Calculated properties

r2SCAN+rVV10 predicts that Hf₀.₅Zr₀.₅O₂ in the tetragonal P42/nmc structure with Pr replacing 6.25% of the cations, charge-balanced by vacancies on 1.56% of the O sites (unstressed, disorder represented by a single Hf₁₅Zr₁₅Pr₂O₆₃ quasirandom cell) (remark: the tetragonal cell is distorted, and is tetragonal only on average) has an ECN of Pr of 7.1, a mean bond length around Pr of 2.393 angstrom, an ECN of Hf of 6.4, a mean bond length around Hf of 2.127 angstrom, an ECN of Zr of 6.7 and a mean bond length around Zr of 2.156 angstrom.
harmonic transition-state theory on optB88-vdW//rev-vdW-DF2 gives the dissociation of adsorbed N₂H₄ into 2 adsorbed NH₂ on Ru(0001) with 2.0 preadsorbed CH₂CHCHCH₂ per nm² (1.02 nm² of surface per periodic cell) (remark: the same calculation in rev-vdW-DF2 missed its lab check on clean surfaces' barriers; any barrier to entering the layer is left out) a log10 of the reactive sticking probability at 300 °C, assuming no blocking by the layer of 0.0.
r²SCAN gives a carbon self-interstitial complexed with substitutional tin in cubic diamond (C) (charge -1, Cs symmetry, local vibrational mode: the 2nd highest of 5 found about its light atoms) (remark: the defect has a further local mode, which wasn't calculated) a harmonic frequency ω of 1644 cm-1 and a harmonic vibrational wavenumber after ¹²C → ¹³C isotopic substitution of the defect's C of 1610 cm-1.
r²SCAN gives Sb migration by the vacancy mechanism in IrAl (Pm-3m) (on Ir's site, paired with a vacancy of Ir) (remark: not checked against measurements; the ideal crystal is unstable in this method; may not be converged with the cell's size) a vacancy–solute binding energy, positive for attraction of 0.39 eV.
TASK on r2SCAN+rVV10 geometries predicts that a short-circuited CoSi₂(001)/Hf₀.₅Zr₀.₅O₂(001)/CoSi₂(001) capacitor with a ferroelectric Pca2_1 film and Si-terminated electrodes (8 cation planes thick, ordered alloy, fluorite-type CoSi2 strained to fit the film, abrupt single-domain model, polarization counted from cubic fluorite, with 1/2 H added for each outermost cation at its top interface) (remark: not checked against measurements; the electrode is strained by up to 5.1%) has a Φ_Bn(P↑) − Φ_Bn(P↓), averaged over both interfaces of -0.31 eV.
G0W0@ωB97X-D3(BJ)//ωB97X-D3(BJ) predicts that gaseous WF5(NHtBu) (name: (tert-butylamido)pentafluorotungsten) (remark: not checked against measurements) has a BE of occupied level 1 (levels counted from the highest, degeneracies grouped) of 10.7 eV, a BE of occupied level 2 (levels counted from the highest, degeneracies grouped) of 12.4 eV, a BE of occupied level 3 (levels counted from the highest, degeneracies grouped) of 13.0 eV, a BE of occupied level 4 (levels counted from the highest, degeneracies grouped) of 13.3 eV, a BE of occupied level 5 (levels counted from the highest, degeneracies grouped) of 13.8 eV and a BE of occupied level 6 (levels counted from the highest, degeneracies grouped) of 14.0 eV.
DD-r2SCAN predicts that a lanthanum vacancy defect complexed with a silicon substitutional on aluminum in rhombohedral perovskite AlLaO₃ (most favourable atomic arrangement for each defect charge) (remark: rough, as the host's stress is far from linear; not checked against measurements) has a minimum eigenvalue of the elastic dipole tensor P(q = -2), electron chemical potential at the VBM (positive for a defect that expands the host) of -11.2 eV, an intermediate principal value of the elastic dipole tensor (positive = expansive) for charge state -2, Fermi level at the VBM of -11.2 eV and a P_max(q = -2, E_F = E_VBM), largest eigenvalue of the elastic dipole tensor (positive = expansion) of -3.5 eV.
harmonic transition-state theory on RPBE//rev-vdW-DF2 predicts that the loss of SiH from cyclo[C(CH₂CH₃)(SiH)CHCHCHCH](a) to give EtCp(a) + SiH(a) on CoSi₂ (Co/Si-terminated (110) surface) has a 200 °C forward rate constant, log10(k/s⁻¹) of 7.3, a 300 °C forward rate constant, log10(k/s⁻¹) of 8.5, a 400 °C forward rate constant, log10(k/s⁻¹) of 9.3 and a log10 of the reverse rate coefficient in s⁻¹ per surface site at 300 °C, for unit coverages of the reacting species of 2.1.